Q: What does DFT-r2SCAN give for RhCoMg4La2 (space group Amm2, No. 38)?
A: The average spin moment ms per Co site including the moments it induces is 1.45 μB.

Task: estimate the DFT-r2SCAN result for ZrMnSrN3 (space group P21/m, No. 11).
Answer: average spin moment ms per Mn site including the moments it induces 3.17 μB

Task: estimate the DFT-r2SCAN result for SnGd2S5 (space group Pbam, No. 55).
Answer: average spin moment ms per Gd site including the moments it induces 7 μB

Q: What does r2SCAN+U give for WTiCoO6 (space group P-31c, No. 163)?
A: The average spin moment ms per Co site including the moments it induces is 3 μB.

Q: What does DFT-r2SCAN give for CaRhF6 (space group P312)?
A: The average spin moment ms per Rh site including the moments it induces is 1 μB.

Task: estimate the DFT-r2SCAN result for NiO4F2 (space group Pca21, No. 29).
Answer: average spin moment ms per Ni site including the moments it induces 1.42 μB

Task: estimate the r2SCAN+U result for PdNiF6 (space group Fm-3m, No. 225).
Answer: average spin moment ms per Ni site including the moments it induces 2 μB

Task: estimate the DFT-r2SCAN result for MnMo5 (space group Cmmm, No. 65).
Answer: average spin moment ms per Mn site including the moments it induces 2.23 μB

Q: What does r2SCAN+U give for ScMnF7 (space group P21, No. 4)?
A: The average spin moment ms per Mn site including the moments it induces is 3 μB.

Task: estimate the r2SCAN+U+rVV10 result for MnCsGe2Br8 (space group P-1, No. 2).
Answer: average spin moment ms per Mn site including the moments it induces 4 μB

Task: estimate the r2SCAN+rVV10 result for RuNa2Br6 (space group P21/c, No. 14).
Answer: average spin moment ms per Ru site including the moments it induces 2 μB

Task: estimate the r2SCAN+U+rVV10 result for TiCsI3 (space group C2/c, No. 15).
Answer: average spin moment ms per Ti site including the moments it induces 2 μB

Task: estimate the DFT-r2SCAN result for MnV3Zr2 (space group R-3m, No. 166).
Answer: average spin moment ms per V site including the moments it induces 1.12 μB and average spin moment ms per Mn site including the moments it induces 1.63 μB

Q: What does DFT-r2SCAN give for TiVS2 (space group Pmma)?
A: The average spin moment ms per V site including the moments it induces is 1.71 μB.

Task: estimate the DFT-r2SCAN result for NbTi2 (space group I4/mmm, No. 139).
Answer: average spin moment ms per Ti site including the moments it induces 1.29 μB

Task: estimate the DFT-r2SCAN result for Al2Ir2NiCrV2 (space group P-4m2, No. 115).
Answer: average spin moment ms per V site including the moments it induces 1.17 μB and average spin moment ms per Cr site including the moments it induces 1.34 μB